Calculated properties

crystal	symmetry	case	theory	result
TiMgLi2O4	I-4m2, No. 119	(100) facet, 4.0 Å film	HSEsol	electron affinity 1.45 eV
CuGd3O6	P-1, No. 2	(110) facet, 11.8 Å film	DFT-r2SCAN	ionization potential 5.67 eV
Bi2Mg2Sr	C2/m, No. 12	-	DFT-r2SCAN	formation enthalpy -0.67 eV per atom
FeMnTa2	Fm-3m, No. 225	(110) facet, 6.4 Å film	r2SCAN+rVV10	E_vac − E_F 4.76 eV